Calculated properties

## monoclinic Br2 Cl5 Cs8 Se1 in C2/m, close pair
r2SCAN+D3(BJ)-ATM results
total magnetization of the cell: 2 μ_B
largest on-site spin moment: 0.879 μ_B

## triclinic Ba3 Ga1 Zn3 in P-1
r2SCAN+SOC results
DOS within ~0.4 eV of EF: 0.789 states/eV per atom

## Hf2S in P63/mmc
OFR2 results
DOS within ~0.4 eV of EF: 0.483 states/eV per atom

## Hf2 In3 Zr1, (010) slab, about 13 Å thick ({110} on the underlying tetragonal axes), with Ga for the outermost In
optB88-vdW results
work function Φ: 3.88 eV

## tetragonal Hf1 Si1 Ta1 in I4/mmm, (001) facet, 14.5 Å film
HSE results
calculated energy gap: 0.00 eV

## trigonal Mo2 O8 Zr1 in P-3m1, Cu-on-Mo substitution (CuMo), 25% Cu
DFT-LDA results
total magnetization of the cell: 5 μ_B
largest on-site spin moment: 1.336 μ_B

## Rb6HgS4 in P63mc, Br substituting for S (8-fold site), 1 in 16
r2SCAN+rVV10 results
remark: doubtful: it includes the strain energy of another functional's geometry
substitution energy: -0.16 eV

## KMgCl3 in P4/mbm, neutral Cl vacancy (4-fold site), 40-atom cell, from the pure elements
r²SCAN results
formation energy: 4.80 eV

## Ba2SrPd4Sn3 in P-4m2
HISS results
DOS within ~0.4 eV of EF: 0.473 states/eV per atom

## orthorhombic As2 Ba1 Cd1 Sr1 in Cmc2₁, (100) facet, 9.0 Å film
HSE results
surface energy: 0.80 J/m2

## HfAs in Cmcm
r²SCAN results
unit-cell edge length a: 3.607 angstrom
unit-cell parameter b: 9.770 angstrom
length of lattice vector c: 13.18 angstrom
D_calc: 10.87 g cm⁻³
mean nearest-neighbor separation: 2.677 angstrom
closest atom–atom distance: 2.611 angstrom

## LaYO4 in Cm, (010) surface, 4.0 Å film
r2SCAN+D3(BJ) results
ionization potential: 4.68 eV

## Na2TcI6 in R-3, Br substituting for I, 1 in 24
r²SCAN results
DOS within ~0.4 eV of EF: 0.827 states/eV per atom

## tetragonal Ge1 O8 Ti1 Zr2 in I-4, Sb-on-Ge substitution (SbGe), 1 in 4
SCAN+rVV10 results
remark: doubtful: it includes the strain energy of another functional's geometry
substitution energy: 3.16 eV

## cubic La4 Po3 Te1 in Pm-3m
HSE results
bulk modulus K: 55 GPa

## tetragonal Al4 Cu1 Ni2 Pt1 in P4mm, (110) facet, 4.1 Å film
GGA-PBEsol results
work function Φ: 4.80 eV

## tetragonal P1 V3 in I-4
PET-OMat-S (machine-learned potential) results
minimum optical phonon frequency ω_min at the Γ point (imaginary modes negative): 88.64 cm^-1

## Cu2 Rh1 Sc3, (10-10) slab, about 8 Å thick ({211} on the underlying cubic axes)
HSE results
calculated energy gap: 0.00 eV

## monoclinic Al3 As5 Ga1 In1 in Cm, neutral vacancy on the As sublattice (VAs) (site 4 of 5), 30-atom cell, from the pure elements
r2SCAN+rVV10 results
remark: doubtful: it includes the strain energy of another functional's geometry
formation energy: 4.03 eV

## monoclinic Al2 Te5 in C2/m, two-dimensional (2D) nanosheet, 1 layer
HSE06+D3 results
calculated energy gap: 1.92 eV

## NbRh in P4/mmm, (101) surface, 11.4 Å film
TM results
remark: doubtful: it includes the strain energy of another functional's geometry
surface energy: 2.66 J/m2

## KNa2LaCl6 in R3, neutral La-on-Na antisite (site 1 of 2), 30-atom cell, from the pure elements
HSE results
remark: doubtful: it includes the strain energy of another functional's geometry
formation energy: 1.35 eV

## Y2CrMoCSi2 in Cm, W substituting for Cr, 1 in 4
r²SCAN results
unit-cell edge length a: 10.86 angstrom
unit-cell parameter b: 3.786 angstrom
length of lattice vector c: 7.079 angstrom
avg. dopant–NN distance: 1.985 angstrom
volume change per atom: 1.319 %

## tetragonal Mo2 Nb3 in I4/mmm
DFT-LDA results
DOS within ~0.4 eV of EF: 0.825 states/eV per atom